- W solute atom at the [001] symmetric tilt Σ5 (310) grain boundary in face-centred cubic Cu, substituting on the most compressed Cu site, one solute atom per 0.81 nm²: r²SCAN (remark: this method missed its lab check) segregation energy relative to a substitutional site in bulk Cu (negative = favorable segregation) 0.39 eV